DFT results

HSE06 on r2SCAN geometries gives a Ga atom (bonded to 5 O at 1.89 to 2.01 Å) in a-InGaZnO₄ (low density, 5.53 g/cc) (non-defective cell, melt-quench realization 6) (remark: such values missed their lab check; a learned potential made the glass) a quadrupole coupling C_Q of ⁷¹Ga of -8.0 MHz.

r²SCAN gives a Ga atom (bonded to 4 O at 1.82 to 1.84 Å) in In-Ga-Zn oxide (amorphous, 1:3:2 metal atomic ratio) (non-defective cell, melt-quench realization 5) (remark: such values missed their lab check; a learned potential made the glass) a quadrupole coupling C_Q of ⁷¹Ga of 6.1 MHz and a field-gradient asymmetry η of 0.75.

LAK on r2SCAN geometries predicts that a Ga atom (bonded to 4 O; 3.39 Å from the defect) at interstitial H (charge +1; as a hydroxyl; nearest metals Ga at 2.4 Å, Ga at 2.6 Å, Ga at 2.6 Å, Ga at 3.1 Å and Ga at 3.4 Å) in amorphous-phase Ga₂O₃ (remark: such values missed their lab check; a learned potential made the glass; includes a lasting rearrangement of the glass) has a quadrupole coupling C_Q of ⁷¹Ga of 27.3 MHz.

LAK on r2SCAN geometries gives a Ga atom (bonded to 4 O; 3.35 Å from the defect) at interstitial H (charge -1; as H on metal; nearest metals Ga at 1.6 Å, Ga at 2.2 Å, Ga at 3.2 Å, Ga at 3.3 Å and In at 3.4 Å) in amorphous In-Ga-Zn oxide (In:Ga:Zn = 1:4:1) (remark: such values missed their lab check; a learned potential made the glass; usually not the lowest form at this charge; includes a lasting rearrangement of the glass; the sign means little, as η is near 1) a quadrupole coupling C_Q of ⁷¹Ga of 7.7 MHz.

r²SCAN gives a Ga atom (bonded to 4 O; 3.19 Å from the defect) at interstitial H (charge -1; as a hydroxyl; nearest metals Zn at 2.5 Å, Zn at 2.5 Å, Zn at 2.5 Å, Ga at 3.2 Å and Ga at 3.2 Å) in In-Ga-Zn oxide (amorphous, 1:2:1 metal atomic ratio) (remark: such values missed their lab check; a learned potential made the glass; metals trap two of the electrons, and in HSE06 such forms are almost never as stable as charge +1; includes a lasting rearrangement of the glass) a quadrupole coupling C_Q of ⁷¹Ga of 10.5 MHz and a field-gradient asymmetry η of 0.63.

LAK on r2SCAN geometries gives a Ga atom (bonded to 4 O at 1.82 to 1.87 Å) (the lower in coupling of 2 such) in a-GaZnO (Ga:Zn = 2:1) (non-defective cell, melt-quench realization 1) (remark: such values missed their lab check; a learned potential made the glass) a quadrupole coupling C_Q of ⁷¹Ga of 14.3 MHz.

HSE06 on r2SCAN geometries gives a Ga atom (bonded to 4 O; 3.28 Å from the defect) at an O vacancy (charge 0; the missing O was bonded to 2 Ga and 1 Zn; nearest metals Ga at 1.4 Å, Zn at 1.8 Å, Ga at 2.1 Å, Ga at 3.3 Å and Zn at 3.3 Å) in a-GaZnO (Ga:Zn = 1:1) (remark: such values missed their lab check; a learned potential made the glass) a quadrupole coupling C_Q of ⁷¹Ga of -16.7 MHz.

LAK on r2SCAN geometries predicts that a Ga atom (bonded to 4 O; 2.42 Å from the defect) at an O vacancy holding two H (charge +2; as one H on metal and a hydroxyl; the missing O was bonded to 1 In and 2 Ga; nearest metals Ga at 1.8 Å, Ga at 1.9 Å, In at 2.4 Å, Ga at 3.4 Å and In at 3.8 Å) in a-InGaO (In:Ga = 1:1) (remark: such values missed their lab check; a learned potential made the glass) has a quadrupole coupling C_Q of ⁷¹Ga of -24.1 MHz.